r²SCAN gives ordered WGe₀.₅Si₁.₅ (Cm) a lattice constant a of 8.533 Å, a b of 3.241 Å, a c-axis length of 6.487 Å, a mass density of 10.50 g/cm3, a mean nearest-neighbour distance of 2.599 Å and a conventional-cell β of 112.3 °. r²SCAN predicts that Y2HfGeO7 (Cm) (at 7.5 GPa) has a lattice constant a of 25.45 Å, a b of 3.556 Å, a c-axis length of 5.728 Å, a mass density of 6.952 g/cm3, a mean nearest-neighbour distance of 1.955 Å and a distance from germanium to the closest atom in its first coordination shell of 1.715 Å.